DFT results

crystal	space group	theory	result
monoclinic Bi2K3LaS6	#12	r²SCAN+rVV10	electric field gradient Vzz at La 5.63 ×10²¹ V/m²; η of the EFG at La 0.03; size of the La NMR quadrupolar coupling CQ 28.0 MHz; highest pure quadrupole resonance frequency of lanthanum 6.00 MHz; electric field gradient Vzz at Bi -0.81 ×10²¹ V/m²; η of the EFG at Bi 0.08
tetragonal BF5Pd	#85	r2SCAN meta-GGA	electric field gradient Vzz at B 0.061 ×10²¹ V/m²; η of the EFG at B 0.01; size of the B NMR quadrupolar coupling CQ 0.060 MHz; highest pure quadrupole resonance frequency of boron 0.030 MHz
ScZrGaAl	P2/m	r2SCAN meta-GGA	electric field gradient Vzz at Sc -1.54 ×10²¹ V/m²; η of the EFG at Sc 0.00; size of the Sc NMR quadrupolar coupling CQ 8.17 MHz; highest pure quadrupole resonance frequency of scandium 1.75 MHz; electric field gradient Vzz at Zr -3.95 ×10²¹ V/m²; η of the EFG at Zr 0.45
monoclinic Br6Hg3PaSe2	#12	r²SCAN+rVV10	electric field gradient Vzz at Se -30.9 ×10²¹ V/m²; η of the EFG at Se 0.01
orthorhombic Cu4La3Sn4	#71	r2SCAN meta-GGA	electric field gradient Vzz at Cu -1.66 ×10²¹ V/m²; η of the EFG at Cu 0.72; size of the Cu NMR quadrupolar coupling CQ 8.85 MHz; highest pure quadrupole resonance frequency of copper 4.80 MHz
tetragonal AgBaBi2Zn	#119	r²SCAN+rVV10	electric field gradient Vzz at Zn 0.34 ×10²¹ V/m²; η of the EFG at Zn 0.00; size of the Zn NMR quadrupolar coupling CQ 1.01 MHz; highest pure quadrupole resonance frequency of zinc 0.303 MHz; electric field gradient Vzz at Bi 33.7 ×10²¹ V/m²; η of the EFG at Bi 0.60
monoclinic AgEuGdTe3	#11	r²SCAN+rVV10	electric field gradient Vzz at Gd -3.17 ×10²¹ V/m²; η of the EFG at Gd 0.47; size of the Gd NMR quadrupolar coupling CQ 97.2 MHz; highest pure quadrupole resonance frequency of gadolinium 50.4 MHz
Gd3MnGaS7	P63	r2SCAN meta-GGA	electric field gradient Vzz at Gd -10.9 ×10²¹ V/m²; η of the EFG at Gd 0.35; size of the Gd NMR quadrupolar coupling CQ 335 MHz; highest pure quadrupole resonance frequency of gadolinium 171 MHz; electric field gradient Vzz at Mn -0.21 ×10²¹ V/m²; η of the EFG at Mn 0.03
monoclinic In2Li3O6Tl	#12	r2SCAN meta-GGA	electric field gradient Vzz at Tl 8.68 ×10²¹ V/m²; η of the EFG at Tl 0.09; electric field gradient Vzz at In 2.34 ×10²¹ V/m²; η of the EFG at In 0.06; size of the In NMR quadrupolar coupling CQ 43.7 MHz; highest pure quadrupole resonance frequency of indium 7.28 MHz
monoclinic Al2LaNi4Y2	#12	r2SCAN meta-GGA	electric field gradient Vzz at Al 3.21 ×10²¹ V/m²; η of the EFG at Al 0.26; size of the Al NMR quadrupolar coupling CQ 11.4 MHz; highest pure quadrupole resonance frequency of aluminum 3.37 MHz
monoclinic CoGe2Sr2	#12	r2SCAN meta-GGA	electric field gradient Vzz at Co -4.14 ×10²¹ V/m²; η of the EFG at Co 0.36; size of the Co NMR quadrupolar coupling CQ 42.0 MHz; highest pure quadrupole resonance frequency of cobalt 8.89 MHz
trigonal Cl6GeInTl	#149	r²SCAN+rVV10	electric field gradient Vzz at Tl -2.61 ×10²¹ V/m²; η of the EFG at Tl 0.00; electric field gradient Vzz at In -0.28 ×10²¹ V/m²; η of the EFG at In 0.00; size of the In NMR quadrupolar coupling CQ 5.26 MHz; highest pure quadrupole resonance frequency of indium 0.877 MHz